BiSb3Te6 [Cm], neutral bismuth on the tellurium site (site 2 of 6), 30-atom cell by PBE+D4 (remark: doubtful: the average over energy may be far from the value at the Fermi level itself, and can even change the other way) -> density of states within about 0.4 eV of the Fermi level 0.244 states/eV per atom
C4CrMoW2 [Pmm2], rhenium replacing tungsten (site 1 of 2), 25% Re by WC -> density of states within about 0.4 eV of the Fermi level 0.214 states/eV per atom
AgIn2Li2 [R3m], neutral lithium vacancy (8-fold site), 35-atom cell by PBE+D3 -> density of states within about 0.4 eV of the Fermi level 0.243 states/eV per atom
MoS3SeTa, 2D form by r2SCAN+rVV10 -> density of states within about 0.4 eV of the Fermi level 0.484 states/eV per atom, energy of mixing from TaMoSe4 and TaMoS4 as such sheets 8.928 meV/atom
Ga3Al3N5P [P3m1], Zn substituting for Al (site 2 of 3), 1 in 9 by DFT-PBEsol -> density of states within about 0.4 eV of the Fermi level 0.038 states/eV per atom
NbSi6W2 [C222], neutral tungsten on the niobium site, 36-atom cell by DFT-PBEsol -> density of states within about 0.4 eV of the Fermi level 0.213 states/eV per atom
CN3Ti4 [Pmmm] by DFT-PBEsol -> density of states within about 0.4 eV of the Fermi level 0.362 states/eV per atom
YNiC2 [Amm2], Pd substituting for Ni, 1 in 8 by DFT (r2SCAN) -> density of states within about 0.4 eV of the Fermi level 0.287 states/eV per atom
B2Co2La [I4/mmm], neutral cobalt vacancy, 25-atom cell by DFT-PBEsol -> density of states within about 0.4 eV of the Fermi level 0.512 states/eV per atom
C3Nb2Ta [I4/mmm], neutral carbon on the niobium site, 30-atom cell by DFT-PBE -> density of states within about 0.4 eV of the Fermi level 0.307 states/eV per atom
Pt4S2Se3Te3 [P3m1], Cl substituting for S (site 1 of 2), 16.7% Cl by DFT (LDA) -> density of states within about 0.4 eV of the Fermi level 0.362 states/eV per atom
C2SiW [P3m1], indium replacing tungsten (site 2 of 2), 25% In by SCAN -> density of states within about 0.4 eV of the Fermi level 0.275 states/eV per atom
Co2NiSi6 [P-3m1], neutral cobalt interstitial, 36-atom cell by DFT (LDA) -> density of states within about 0.4 eV of the Fermi level 0.250 states/eV per atom
NbO4Zr [P-4m2], neutral niobium on the zirconium site, 24-atom cell by DFT-PBE (remark: doubtful) -> density of states within about 0.4 eV of the Fermi level 0.663 states/eV per atom
CHf [I4/mmm], neutral oxygen in an interstitial position, under -0.8% of biaxial strain in the (001) plane, 32-atom cell by DFT-PBE -> density of states within about 0.4 eV of the Fermi level 0.140 states/eV per atom
Sc7Cl10 [C2/m] by vdW-DF-C09 -> density of states within about 0.4 eV of the Fermi level 0.515 states/eV per atom